First-principles data

crystal & symmetry & method & result \\
\hline
InCuO & Pma2 & SevenNet-0 (machine-learned potential) & lowest optical phonon frequency at Γ (imaginary shown as negative) -43.94 cm-1 \\
Mg$_{8}$S$_{4}$Se$_{3}$Te & #156 & PBE & CBM effective mass 0.23 mₑ \\